Calculated properties

With DFT (r2SCAN), we obtain for a Zn atom (bonded to 3 O; to 4 O without the defect; 2.27 Å from the defect) at an O vacancy (charge +2; the missing O was bonded to 1 Ga and 3 Zn; nearest metals Zn at 2.2 Å, Zn at 2.3 Å, Zn at 2.3 Å, Ga at 2.7 Å and Zn at 3.2 Å) in amorphous In-Ga-Zn-O (In:Ga:Zn = 1:1:2) (remark: such values missed their lab check; a learned potential made the glass) a ⁶⁷Zn quadrupolar coupling constant C_Q of 49.4 MHz and a quadrupolar asymmetry of 0.58.
Calculations on a Zn atom (bonded to 4 O at 1.90 to 2.02 Å) in indium zinc oxide (amorphous, 1 In per 2 Zn) (defect-free, melt-quenched sample 3) with HSE06 on r2SCAN geometries (remark: such values missed their lab check; a learned potential made the glass) yield a ⁶⁷Zn quadrupolar coupling constant C_Q of -10.8 MHz.
With DFT (r2SCAN), we obtain for a Zn atom (bonded to 4 O at 1.88 to 2.10 Å) in amorphous In-Ga-Zn-O (In:Ga:Zn = 1:3:6) (defect-free, melt-quenched sample 6) (remark: such values missed their lab check; a learned potential made the glass) a ⁶⁷Zn quadrupolar coupling constant C_Q of -25.2 MHz and a quadrupolar asymmetry of 0.85.
With LAK on r2SCAN geometries, we obtain for a Zn atom (bonded to 4 O; 3.75 Å from the defect) at an O vacancy with one H 2.7 Å away (charge -1; as H on metal; the missing O was bonded to 2 In and 2 Zn; the metals nearest to the vacant site are In at 1.7 Å, Zn at 1.9 Å, In at 2.0 Å, Zn at 2.7 Å and Ga at 3.6 Å) in amorphous In-Ga-Zn oxide (In:Ga:Zn = 5:1:6) (remark: such values missed their lab check; a learned potential made the glass; it may ionize in a larger cell; metals trap two of the electrons, and in HSE06 such forms are almost never as stable as charge +1) a ⁶⁷Zn quadrupolar coupling constant C_Q of 17.4 MHz.
Calculations on a Zn atom (bonded to 5 O; to 4 O without the defect; 3.35 Å from the defect) at interstitial H (charge +1; as a hydroxyl; nearest metals Zn at 2.4 Å, Zn at 2.5 Å, Zn at 2.7 Å, In at 2.8 Å and Zn at 3.0 Å) in indium zinc oxide (amorphous, 1 In per 3 Zn) with HSE06 on r2SCAN geometries (remark: such values missed their lab check; a learned potential made the glass) yield a ⁶⁷Zn quadrupolar coupling constant C_Q of -23.8 MHz.
Calculations on a Zn atom (bonded to 4 O; 3.52 Å from the defect) at an O vacancy (charge +2; the missing O was bonded to 1 In and 2 Zn; nearest metals Zn at 2.1 Å, Zn at 2.1 Å, In at 2.5 Å, In at 3.4 Å and Zn at 3.5 Å) in indium zinc oxide (amorphous, 1 In per 1 Zn) with DFT (r2SCAN) (remark: such values missed their lab check; a learned potential made the glass) yield a ⁶⁷Zn quadrupolar coupling constant C_Q of 11.9 MHz and a quadrupolar asymmetry of 0.82.
Calculations on a Zn atom (bonded to 4 O; 3.48 Å from the defect) at an O vacancy holding one H (charge -1; as H on metal; the missing O was bonded to 3 Ga; nearest metals Ga at 1.2 Å, Ga at 1.8 Å, Ga at 2.8 Å, Ga at 2.9 Å and Zn at 3.5 Å) in gallium zinc oxide (amorphous, 2 Ga per 1 Zn) with HSE06 on r2SCAN geometries (remark: such values missed their lab check; a learned potential made the glass; metals trap two of the electrons) yield a ⁶⁷Zn quadrupolar coupling constant C_Q of 24.6 MHz.
With DFT (r2SCAN), we obtain for a Zn atom (bonded to 4 O; 3.42 Å from the defect) at interstitial H (charge -1; as H on metal; nearest metals Zn at 1.7 Å, Ga at 1.8 Å, Zn at 3.1 Å, Zn at 3.2 Å and Ga at 3.2 Å) in amorphous Ga-Zn oxide (Ga:Zn = 1:1) (remark: such values missed their lab check; a learned potential made the glass; usually not the lowest form at this charge) a ⁶⁷Zn quadrupolar coupling constant C_Q of 23.6 MHz and a quadrupolar asymmetry of 0.60.
Calculations on a Zn atom (bonded to 5 O; to 4 O without the defect; 2.57 Å from the defect) at an O vacancy holding two H (charge +2; as one H on metal and a hydroxyl; the missing O was bonded to 2 In and 2 Zn; nearest metals Zn at 1.9 Å, Zn at 1.9 Å, In at 2.6 Å, In at 2.9 Å and Zn at 3.3 Å) in indium zinc oxide (amorphous, 1 In per 5 Zn) with HSE06 on r2SCAN geometries (remark: such values missed their lab check; a learned potential made the glass) yield a ⁶⁷Zn quadrupolar coupling constant C_Q of 17.6 MHz.
Calculations on a Zn atom (bonded to 4 O; 3.76 Å from the defect) at an O vacancy (charge +2; the missing O was bonded to 1 Ga and 2 Zn; nearest metals Ga at 1.8 Å, Zn at 2.1 Å, Zn at 2.5 Å, Zn at 3.2 Å and Zn at 3.6 Å) in gallium zinc oxide (amorphous, 1 Ga per 5 Zn) with LAK on r2SCAN geometries (remark: such values missed their lab check; a learned potential made the glass) yield a ⁶⁷Zn quadrupolar coupling constant C_Q of 28.8 MHz.
Calculations on a Zn atom (bonded to 5 O; to 4 O without the defect; 3.98 Å from the defect) at an O vacancy (charge +2; the missing O was bonded to 4 Zn; nearest metals Zn at 1.9 Å, Zn at 2.0 Å, Zn at 2.2 Å, Zn at 2.5 Å and Zn at 3.4 Å) in amorphous In-Ga-Zn-O (In:Ga:Zn = 1:1:4) with LAK on r2SCAN geometries (remark: such values missed their lab check; a learned potential made the glass; includes a lasting rearrangement of the glass) yield a ⁶⁷Zn quadrupolar coupling constant C_Q of 14.4 MHz.
With LAK on r2SCAN geometries, we obtain for a Zn atom (bonded to 3 O; 3.27 Å from the defect) at interstitial H (charge +1; as a hydroxyl; nearest metals Ga at 2.4 Å, Zn at 2.6 Å, Zn at 2.7 Å, In at 2.7 Å and Ga at 3.0 Å) in amorphous In-Ga-Zn-O (In:Ga:Zn = 2:1:3) (remark: such values missed their lab check; a learned potential made the glass; the sign means little, as η is near 1) a ⁶⁷Zn quadrupolar coupling constant C_Q of 47.5 MHz.
With HSE06 on r2SCAN geometries, we obtain for a Zn atom (bonded to 4 O; 4.00 Å from the defect) at an O vacancy holding two H (charge 0; as two H on metals; the missing O was bonded to 1 Ga and 3 Zn; nearest metals Zn at 2.0 Å, Ga at 2.2 Å, Zn at 2.3 Å, Zn at 2.3 Å and Ga at 3.3 Å) in gallium zinc oxide (amorphous, 1 Ga per 2 Zn) (remark: such values missed their lab check; a learned potential made the glass) a ⁶⁷Zn quadrupolar coupling constant C_Q of -12.9 MHz.
With DFT (r2SCAN), we obtain for a Zn atom (bonded to 4 O; 3.29 Å from the defect) at an O vacancy (charge +2; the missing O was bonded to 3 Ga and 1 Zn; nearest metals Ga at 2.1 Å, Ga at 2.3 Å, Ga at 2.3 Å, Zn at 2.4 Å and Ga at 3.0 Å) in amorphous In-Ga-Zn oxide (In:Ga:Zn = 1:3:2) (remark: such values missed their lab check; a learned potential made the glass) a ⁶⁷Zn quadrupolar coupling constant C_Q of 46.9 MHz and a quadrupolar asymmetry of 0.17.
With DFT (r2SCAN), we obtain for a Zn atom (bonded to 3 O and 1 H; to 4 O without the defect; 1.72 Å from the defect) at interstitial H (charge -1; as H on metal; nearest metals Ga at 1.7 Å, Zn at 1.7 Å, Zn at 2.7 Å, Ga at 3.3 Å and Ga at 3.3 Å) in amorphous InGaZnO₄ (a-InGaZnO₄) (remark: such values missed their lab check; a learned potential made the glass; usually not the lowest form at this charge; includes a lasting rearrangement of the glass; the sign means little, as η is near 1) a ⁶⁷Zn quadrupolar coupling constant C_Q of 17.4 MHz and a quadrupolar asymmetry of 0.96.
With HSE06 on r2SCAN geometries, we obtain for a Zn atom (bonded to 4 O; 2.92 Å from the defect) at an O vacancy holding one H (charge +1; as H on metal; the missing O was bonded to 2 In, 1 Ga and 1 Zn; nearest metals In at 2.0 Å, In at 2.1 Å, Ga at 2.7 Å, Zn at 2.9 Å and Zn at 3.0 Å) in amorphous In-Ga-Zn oxide (In:Ga:Zn = 3:2:1) (remark: such values missed their lab check; a learned potential made the glass) a ⁶⁷Zn quadrupolar coupling constant C_Q of 28.8 MHz.
Calculations on a Zn atom (bonded to 5 O; 3.62 Å from the defect) at an O vacancy (charge 0; the missing O was bonded to 1 In and 2 Ga; nearest metals Ga at 1.6 Å, Ga at 1.6 Å, In at 2.9 Å, Ga at 3.1 Å and Zn at 3.1 Å) in amorphous In-Ga-Zn-O (In:Ga:Zn = 1:2:1) with HSE06 on r2SCAN geometries (remark: such values missed their lab check; a learned potential made the glass) yield a ⁶⁷Zn quadrupolar coupling constant C_Q of -23.5 MHz.
Calculations on a Zn atom (bonded to 5 O; 3.95 Å from the defect) at interstitial H (charge -1; as a hydroxyl; nearest metals Zn at 2.5 Å, Zn at 2.7 Å, In at 2.8 Å, In at 2.8 Å and In at 2.9 Å) in indium zinc oxide (amorphous, 5 In per 1 Zn) with LAK on r2SCAN geometries (remark: such values missed their lab check; a learned potential made the glass; it may ionize in a larger cell; metals trap two of the electrons, and in HSE06 such forms are almost never as stable as charge +1) yield a ⁶⁷Zn quadrupolar coupling constant C_Q of 11.6 MHz.
With LAK on r2SCAN geometries, we obtain for a Zn atom (bonded to 5 O; 3.56 Å from the defect) at interstitial H (charge +1; as a hydroxyl; nearest metals In at 2.4 Å, In at 2.4 Å, Ga at 2.4 Å, Zn at 2.6 Å and Zn at 3.2 Å) in amorphous In-Ga-Zn-O (In:Ga:Zn = 3:1:2) (remark: such values missed their lab check; a learned potential made the glass; the sign means little, as η is near 1) a ⁶⁷Zn quadrupolar coupling constant C_Q of -12.6 MHz.
With HSE06 on r2SCAN geometries, we obtain for a Zn atom (bonded to 4 O; 2.52 Å from the defect) at interstitial H (charge -1; as a hydroxyl; nearest metals Ga at 2.5 Å, Zn at 2.5 Å, Ga at 2.6 Å, Ga at 2.7 Å and Ga at 2.9 Å) in gallium zinc oxide (amorphous, 5 Ga per 1 Zn) (remark: such values missed their lab check; a learned potential made the glass; metals trap two of the electrons) a ⁶⁷Zn quadrupolar coupling constant C_Q of 19.6 MHz.
Calculations on a Zn atom (bonded to 4 O; 3.35 Å from the defect) at an O vacancy with one H 2.5 Å away (charge +1; as H on metal; the missing O was bonded to 3 Ga; the metals nearest to the vacant site are Ga at 1.8 Å, Ga at 2.2 Å, Ga at 2.3 Å, Zn at 2.8 Å and Ga at 3.1 Å) in amorphous In-Ga-Zn oxide (In:Ga:Zn = 1:4:1) with DFT (r2SCAN) (remark: such values missed their lab check; a learned potential made the glass) yield a ⁶⁷Zn quadrupolar coupling constant C_Q of -27.9 MHz and a quadrupolar asymmetry of 0.43.
Calculations on a Zn atom (bonded to 4 O at 2.01 to 2.08 Å) in amorphous In-Zn oxide (In:Zn = 2:1) (defect-free, quenched sample 5) with DFT (r2SCAN) (remark: such values missed their lab check; a learned potential made the glass) yield a ⁶⁷Zn quadrupolar coupling constant C_Q of 19.4 MHz and a quadrupolar asymmetry of 0.40.